the gas-phase dissociation Se(NH2)(NEt2) → Se(NEt2) + NH2 / r2SCAN-D4//ωB97X-D3(BJ) (remark: not checked against measurements) / bond dissociation energy at 0 K 1.97 eV
gas-phase dissociation Nb(SiMe3)F4 → NbF4 + SiMe3 / ωB97M-V//ωB97X-D3(BJ) (remark: not checked against measurements) / bond dissociation energy at 0 K 2.04 eV
gas-phase dissociation SbCl2(NEt2) → SbCl(NEt2) + Cl / B2GP-PLYP-D3(BJ)//ωB97X-D3(BJ) (remark: not checked against measurements) / bond dissociation energy at 0 K 3.46 eV
gas-phase dissociation CrCp(CO)(NO) → Cr(CO)(NO) + Cp / PBE0-D3(BJ)//ωB97X-D3(BJ) (remark: not checked against measurements) / bond dissociation energy at 0 K 3.60 eV
the gas-phase dissociation BBr3(py) → BBr2(py) + Br, py: pyridine / CCSD(T)//ωB97X-D3(BJ) (remark: not checked against measurements) / bond dissociation energy at 0 K 3.02 eV
gas-phase NbF5(AsH3) fragmenting into NbF4(AsH3) and atomic fluorine / CCSD(T)//ωB97X-D3(BJ) (remark: not checked against measurements) / bond dissociation energy at 0 K 5.37 eV
gas-phase decomplexation of pyridine from TiCl4(py), py: pyridine / B2GP-PLYP-D3(BJ)//ωB97X-D3(BJ) (remark: not checked against measurements) / bond dissociation energy at 0 K 0.73 eV
gas-phase dissociation Fe(CO)4(NMe3) → Fe(CO)4 + NMe3 / B2GP-PLYP-D3(BJ)//ωB97X-D3(BJ) (remark: not checked against measurements; the double hybrid and the other functionals disagree; a ground state's spin is unsure; spin-contaminated) / bond dissociation energy at 0 K 2.51 eV
gas-phase Pt(NH2)(pentane-2,4-dionato) → Pt(NH2) + pentane-2,4-dionato, acac: acetylacetonato / ωB97M-V//ωB97X-D3(BJ) (remark: not checked against measurements) / bond dissociation energy at 0 K 3.50 eV
gas-phase dissociation S(OH)(OtBu) → S(OtBu) + OH / r2SCAN-D4//ωB97X-D3(BJ) (remark: not checked against measurements) / bond dissociation energy at 0 K 2.97 eV
gas-phase dissociation ScEt2(NH2) → ScEt2 + NH2 / B2GP-PLYP-D3(BJ)//ωB97X-D3(BJ) (remark: not checked against measurements) / bond dissociation energy at 0 K 4.48 eV
the gas-phase dissociation CrCp(NH2) → CrCp + NH2 / ωB97M-V//ωB97X-D3(BJ) (remark: not checked against measurements) / bond dissociation energy at 0 K 3.69 eV